First-principles data

compound & system & method & remark & result \\
\hline
a free-standing (110) film of 6 cation layers cut from rutile (P42/mnm) GeO2 & 2×1 cell, bare, doped with 2 Al for Ge and 1 O vacancy per 36 Å² cell, dopants in the outermost cation layer & r²SCAN+rVV10 & not checked against measurements & average effective coordination number of Al 4.95; average Al–ligand distance in the first coordination shell 1.880 Å; ⟨q_Bader⟩ of Al 2.51 e; shortest Al–Al distance 3.37 Å; distance from the O vacancy to the nearest Al atom 2.03 Å; average change in bond vectors far from the dopants 0.00 Å \\
a free-standing (001) film of 6 cation layers cut from antipolar orthorhombic (Pbca) HfO2 & indexed on a 10.0 × 5.2 × 5.0 Å cell, bare, doped with 1 Al for Hf and 1 interstitial H per 52 Å² cell, dopants in the middle layers & r²SCAN+rVV10 & not checked against measurements & average effective coordination number of Al 5.1; average Al–ligand distance in the first coordination shell 1.915 Å; ⟨q_Bader⟩ of Al 2.52 e; nearest Al–H separation 2.15 Å; average change in bond vectors far from the dopants 0.03 Å \\